Q: What does DFT (r2SCAN) give for the 24 Zn atoms in InGaZnO4 with an amorphous structure (quenched, defect-free, sample ID 6) (remark: such values missed their lab check; a learned potential made the glass)?
A: The mean absolute C_Q(⁶⁷Zn) (all sites) is 21.3 MHz, the mean absolute ⁶⁷Zn C_Q of the 14 ZnO4 sites is 23.2 MHz and the mean absolute ⁶⁷Zn C_Q of the 10 ZnO5 sites is 18.7 MHz.